PET-OMAD-S (machine-learned potential) predicts that CsLi2TeBr (I4mm) has an incompressibility of 14 GPa.

SevenNet-0 (machine-learned potential) gives MgLaAg2Zn2 (P-3m1) an incompressibility of 53 GPa.